tetragonal Bi2PtTl2 (P4bm)
functional: r²SCAN+rVV10
hyperbolic bandwidth: 0.00 eV
chroma: 3
CIELAB L*: 83
a* (redness/greenness): -2
b*: 2
lowest plasma energy Ep over electric-field directions: 3.26 eV

HfRe (Pm-3m)
functional: r2SCAN
hyperbolic bandwidth: 0.00 eV
chroma: 12
CIELAB L*: 65
a* (redness/greenness): 6
b*: -10
lowest plasma energy Ep over electric-field directions: 7.61 eV

rhombohedral NaSb7Te2 (R-3m)
functional: r²SCAN+rVV10
hyperbolic bandwidth: 0.00 eV
chroma: 3
CIELAB L*: 95
a* (redness/greenness): -3
b*: 0.00
lowest plasma energy Ep over electric-field directions: 0.64 eV

tetragonal Au2Hf (I4/mmm)
functional: r2SCAN
hyperbolic bandwidth: 0.00 eV
chroma: 6
CIELAB L*: 74
a* (redness/greenness): -3
b*: -5
lowest plasma energy Ep over electric-field directions: 2.83 eV

tetragonal AlLi2Sn (P4/mmm)
functional: r2SCAN
hyperbolic bandwidth: 0.00 eV
chroma: 8
CIELAB L*: 85
a* (redness/greenness): 2
b*: 8
lowest plasma energy Ep over electric-field directions: 6.10 eV

hexagonal BaNbTe3 (P6_3/mmc)
functional: r2SCAN
hyperbolic bandwidth: 0.00 eV
chroma: 12
CIELAB L*: 60
a* (redness/greenness): 12
b*: 0.00
lowest plasma energy Ep over electric-field directions: 2.02 eV

SrCu2Ge2 (I4/mmm)
functional: r2SCAN
hyperbolic bandwidth: 0.00 eV
chroma: 6
CIELAB L*: 68
a* (redness/greenness): -2
b*: -6
lowest plasma energy Ep over electric-field directions: 5.34 eV

trigonal Al6CuPd3 (P-3m1)
functional: r2SCAN
hyperbolic bandwidth: 0.00 eV
chroma: 33
CIELAB L*: 82
a* (redness/greenness): 19
b*: 28
lowest plasma energy Ep over electric-field directions: 5.86 eV